Simulation summary

CH₃(a) → CH₂(a) + H(a) on the Mo(110) facet; rev-vdW-DF2 (remark: not checked against measurements); energy of reaction with all species adsorbed separately -0.24 eV
the reaction C2H5* → CH3* + CH2* on Al-terminated γ-TiAl(110); r2SCAN+rVV10//rev-vdW-DF2 (remark: not checked against measurements; the slab's lower magnetic state isn't used); energy of reaction with all species adsorbed separately -0.24 eV